{"formula": "(010) monoclinic K2BiSbTe4 surface", "sg": "C2/m, no. 12", "case": "11.2 Å thick", "xc": "SevenNet-l3i5 (machine-learned potential)", "surface energy [J/m²]": 0.26}
{"formula": "rhombohedral ordered In0.2Ga0.4Al0.4N", "sg": "R3m, no. 160", "xc": "B3LYP", "calculated widest gap near the Fermi level [eV]": 2.639, "calculated gap between filled and empty levels [eV]": 2.639}
{"formula": "CaF2-type cobalt disilicide", "xc": "DFT (PBEsol)", "lattice constant a [Å]": 5.310, "measured": "a = 5.365 Å (cubic)"}
{"formula": "orthorhombic antimony selenide iodide", "sg": "Pnma, no. 62", "case": "neutral Se-on-I antisite, 24-atom supercell", "xc": "PBE+D3(BJ)", "net spin moment of the cell [μB]": 0.997, "largest spin moment on one atom [μB]": 0.266}